Computed values

crystal, functional, remark, result
Pd3Ti on a-ZrO2, r2SCAN meta-GGA, a learned potential made the glass; this method failed a lab check: effective work function on HfO₂, effective metal work function 4.23 eV
cubic ZnTe(110)/trigonal SrMg2Bi2(0001) interface, r²SCAN+rVV10 with HSE06 band edges, -, VBO (ZnTe − SrMg2Bi2) -1.02 eV; CBO (ZnTe − SrMg2Bi2) 0.452 eV
trigonal La2O3(0001)/tetragonal SrWO4(112) interface, r²SCAN+rVV10 with HSE06 band edges, -, VBO (La2O3 − SrWO4) 1.38 eV; CBO (La2O3 − SrWO4) 0.708 eV
R-3c Al2O3(01-12) on I-42d CuInS2(101), r²SCAN+rVV10, -, ideal work of separation (W_sep) 0.668 J/m2; shortest interatomic distance across the interface 2.15 angstrom; dipole-induced potential shift at the interface -1.02 eV